Simulation summary

Calculations on the Rb$_{3}$Mg$_{2}$Br$_{7}$ (101) surface (space group I4/mmm) with r2SCAN+rVV10 yield a specific surface energy of 0.27 J/m2.

With r2SCAN, we obtain for the SrMg$_{11}$Pt (11$\bar{1}$) surface (space group C2/m) a specific surface energy of 0.76 J/m2.

With r2SCAN+rVV10, we obtain for the (211) surface of Ag2CuSbS4 (space group I-42m) a specific surface energy of 0.51 J/m2.

Calculations on the (001) surface of CuZn2InSe4 (space group I-42m) with r2SCAN+rVV10 yield a specific surface energy of 0.68 J/m2.